First-principles data

| Formula | Symmetry | Case | Theory | Result |
|---|---|---|---|---|
| Bi1 Br6 Cd1 Cs1 | P312, trigonal | - | HSE | lattice constant a 7.367 angstrom; c lattice constant 8.152 angstrom; ρ_calc 4.047 g/cm^3; mean distance to the closest neighbouring atom 2.906 angstrom; shortest nearest-neighbor distance 2.799 angstrom |
| Ir1 Ni1 Sc1 Ti1 | F4̄3m, cubic | - | r²SCAN | lattice constant a 6.235 angstrom; ρ_calc 9.420 g/cm^3; mean distance to the closest neighbouring atom 2.700 angstrom; shortest nearest-neighbor distance 2.700 angstrom |
| As7 B3 Ga4 | Cm, monoclinic | Zn(Ga) (site 3 of 4), 1 in 12 | r²SCAN | lattice constant a 6.455 angstrom; b-axis length 3.729 angstrom; c lattice constant 21.88 angstrom; mean distance between the dopant and its 4 nearest neighbours 2.365 angstrom; ΔV/V (per-atom volumes) -0.461 % |
| chalcopyrite CuGaTe2 | I-42d | Au substituting for Ga, 1 in 8 | r²SCAN | lattice constant a 6.012 angstrom; c lattice constant 12.10 angstrom; mean distance between the dopant and its 4 nearest neighbours 2.697 angstrom; ΔV/V (per-atom volumes) -0.044 % |
| Ga1 La3 O1 | P4/mmm, tetragonal | - | r²SCAN | lattice constant a 3.820 angstrom; c lattice constant 8.356 angstrom; ρ_calc 6.841 g/cm^3; mean distance to the closest neighbouring atom 2.638 angstrom; shortest nearest-neighbor distance 2.422 angstrom |
| Sr6ZrO8 | Fm-3m | - | r²SCAN | lattice constant a 10.16 angstrom; ρ_calc 4.714 g/cm^3; mean distance to the closest neighbouring atom 2.355 angstrom; mean nearest-neighbour (NN) distance of strontium for a coordination number of 6 2.561 angstrom |
| Ga2Al3 | R-3m | - | GGA-PBEsol | lattice constant a 2.899 angstrom; c lattice constant 34.17 angstrom |
| C1 Ca2 Co1 | I4̄2d, tetragonal | - | r²SCAN | lattice constant a 9.902 angstrom; c lattice constant 3.585 angstrom |